Calculated properties

formula & symmetry & functional & remark & formation energy [eV per atom] \\
\hline
monoclinic ZrMgSi2O7 & No. 5 & optB86b-vdW & doubtful: it includes the strain energy of another functional's geometry & -3.2 \\